Simulation summary

## anti-Ruddlesden–Popper Ca4As2O, Ge atom occupying an As lattice site (Ge_As)
r2SCAN, against HSE06's band edges results
deepest defect level measured from the nearest band edge: 0.78 eV
acceptor transition level of the dopant relative to the valence-band maximum: 0.78 eV

## alacranite (As8S9) [No. 13], H interstitial (H_i)
r2SCAN+rVV10, against HSE06's band edges results
deepest defect level measured from the nearest band edge: 0.96 eV
donor energy level below the bottom of the conduction band: 0.96 eV
E_A − E_V: 1.44 eV
defect formation energy of interstitial hydrogen in the +1 charge state for E_F at the top of the valence band: 0.20 eV